DFT results

When CSi3Tb5 (P63/mcm, no. 193) is calculated with r2SCAN, the atomic volume is 22 A^3/atom.